Crystal & Symmetry & System & Method & min. optical phonon freq. at Γ (imag. as negative) [cm-1] \\
\hline
ordered Hf0.5Zr0.5O2 & P-4m2 & at a pressure of 8 GPa & PBEsol & 128.5 \\
KLaZrTiO6 & P2/m & - & MACE-MPA-0 (machine-learned potential) & -237.1 \\
Bi5SbSe2Te7 & P3m1 & - & rVV10 & 15.35 \\
Ba3SnTa2O9 & P63/mmc & - & MACE-MPA-0 (machine-learned potential) & -119.7 \\